First-principles data

Calculations on 1T-SiTe2 (non-spin-polarized) with r²SCAN+rVV10 yield a density of 5.62 g/cm³, a cohesive energy of 3.24 eV/atom and a states at Fermi level of 0.489 per eV per atom. Experimentally, SiTe2 (phase not stated) has a density of 4.39 g/cm³.